Calculated properties

compound; case; method; remark; A_iso(¹³C) [MHz]; ¹³C anisotropic hyperfine parameter b (A∥ = a + 2b) [MHz]
4H-silicon carbide; Al–Be defect pair (Al_Si–Be_Si), 4H polytype, charge 0, spin 1/2, on the hexagonal site of Si and the quasi-cubic site of Si, about Cs symmetry, nucleus: C with 1 Be at 1.80 Å and 3 Si at 1.87 to 1.89 Å, 3.16 Å from the atom with the most spin; DD-PBE0 on HSE06 geometries; "the ground state is unsure; may be spin-contaminated; rough, as it's sensitive to the k-mesh"; 10.6; 2.35